First-principles data

An Ag<sub>Zr</sub> center in m-zirconia (net spin 1 μB at charge -2 and 0 μB at charge -3) was studied in DFT-HSE06 (remark: the host also self-traps holes; such values missed their lab check), where its emission width at 0 K (hole capture at charge -3) equals 0.42 eV.

Ge<sub>Si</sub>-V<sub>Si</sub> in 4H-silicon carbide (space group No. 186) (on the quasi-cubic site of Si and the quasi-cubic site of Si, net spin 2 μB at charge -2 and 1 μB at charge -3) was studied in DFT-r2SCAN (remark: the spin is unsure; the pair isn't bound at some charges; such values missed their lab check), where its emission width at 0 K (hole capture at charge -3) equals 0.32 eV.

Within DFT-r2SCAN, C<sub>O</sub>-Sn<sub>Hf</sub> in m-hafnium oxide (on the O site with 3 Hf neighbours at a mean 2.08 Å, net spin 0 μB at charge +2 and 1 μB at charge +1, in a metastable form at charge +1) (remark: it has rearranged away from the named sites; one charge is never the lowest (negative U); the host also self-traps holes; such values missed their lab check) is found to have an emission width at 0 K (hole capture at charge +1) of 0.47 eV.